Computed values

HSE06 predicts that SnGeO4 (I41md, no. 109) has an E_form of -1.6 eV/atom.
HSE06 predicts that the (100) surface of SrVCoP2 (I-4m2) (3.8 Å film) (remark: doubtful: it includes the strain energy of another functional's geometry) has a surface energy of 0.9 J m⁻².
r²SCAN predicts that a rubidium-for-strontium substitution in Sr2Cu3O5 (Cmmm, no. 65) (substitution level 1/8) has a unit-cell edge length a of 3.899 angstrom, a unit cell dimension b of 19.28 angstrom, a c-axis lattice parameter of 3.554 angstrom, an average distance from the dopant site to its 8 nearest neighbors of 2.800 angstrom and a relative change in volume per atom of 1.603 %.
HSE06+D3 gives MgSn3O4 (C2/m, no. 12) a calculated direct band gap of 1.755 eV.
HSE06 gives the (11-20) surface of CsReCl6 (R-3) (9.3 Å film) an ionisation energy of 7.3 eV.
r²SCAN predicts that a neutral sulfur interstitial in MgScS2 (R-3m, no. 166) (28-atom supercell, referenced to the pure elements) has a formation enthalpy of 1.8 eV.
AM05 gives a (1 1 0)-oriented Rb2Cd2SSe2 surface (C2/m, no. 12) (8.1 Å thick layer) (remark: doubtful: it includes the strain energy of another functional's geometry) a surface energy of 0.3 J m⁻².
HSE06+D3(BJ) predicts that a neutral Zr interstitial in Hf2ZrS4Se2 (P-3m1) (36-atom cell) has a calculated gap between the highest occupied and lowest unoccupied levels of 0.000 eV.